[PBEsol] In2SiGeO7 (Imma, orthorhombic): E_form = -1.99 eV/atom
[SG4] Nb2Ta2CN2 (Imm2, orthorhombic): average DOS within approximately ±0.2 eV of the Fermi level = 0.440 states/eV per atom